First-principles data

compound	symmetry	system	functional	result
Al4Se4TeS	Pmm2	biaxial ε∥ = +1.5%, (100) plane	r2SCAN	largest Al–ligand distance in the first coordination shell 2.562 Å; strain perpendicular to the (100) plane -0.475 %
GaInAl2N4	C2/m	+1.5% uniaxial deformation along [001]	HSE06	largest Al–ligand distance in the first coordination shell 2.238 Å; average transverse strain -0.336 %
GaAl5As6	Pmm2	at 1 GPa	PBEsol	largest Al–ligand distance in the first coordination shell 2.450 Å; dilatation ΔV/V -1.339 %
CoPtNi3Al3	Amm2	-	r2SCAN	largest Al–ligand distance in the first coordination shell 2.785 Å
Ti2Mo8AlNi	P-1	at 9 GPa	r2SCAN	largest Al–ligand distance in the first coordination shell 3.145 Å; dilatation ΔV/V -3.940 %
Ag2Al	Cmmm	+1% uniaxial deformation along [010]	r2SCAN	largest Al–ligand distance in the first coordination shell 3.000 Å; average transverse strain -0.433 %
Ti2CrCoPt2Al2	Pmmm	-0.75% uniaxial deformation along [100]	PBEsol	largest Al–ligand distance in the first coordination shell 3.127 Å; average transverse strain 0.272 %
Ga3Al5As8	Cm	+0.75% uniaxial deformation along [001]	r2SCAN	largest Al–ligand distance in the first coordination shell 2.465 Å
AlIn2Sb3	Imm2	+1% uniaxial strain along [100]	r2SCAN	largest Al–ligand distance in the first coordination shell 3.715 Å; average transverse strain 0.030 %
Co3Cu3Al2	Amm2	biaxial ε∥ = -0.75%, (001) plane	PBEsol	largest Al–ligand distance in the first coordination shell 2.575 Å; strain perpendicular to the (001) plane 0.723 %
InAl3N4	Pm	biaxial ε∥ = +2%, (001) plane	PBEsol	largest Al–ligand distance in the first coordination shell 1.974 Å; strain perpendicular to the (001) plane -1.362 %
Pd2AlSn	P21/c	-0.8% uniaxial strain along [001]	r2SCAN	largest Al–ligand distance in the first coordination shell 3.060 Å; average transverse strain 0.310 %
MgAl2O4	Cmcm	-	r2SCAN	largest Al–ligand distance in the first coordination shell 1.974 Å
Zr3Rh2PdAlIn2	Amm2	biaxial ε∥ = -1%, (001) plane	r2SCAN	largest Al–ligand distance in the first coordination shell 3.100 Å; strain perpendicular to the (001) plane 0.983 %
Pt2Al	Pnma	biaxial ε∥ = +1%, (100) plane	r2SCAN	largest Al–ligand distance in the first coordination shell 2.932 Å; strain perpendicular to the (100) plane -0.970 %
TaNb2Ni2Al7	Cm	+3% uniaxial deformation along [010]	r2SCAN	largest Al–ligand distance in the first coordination shell 3.021 Å; average transverse strain -0.649 %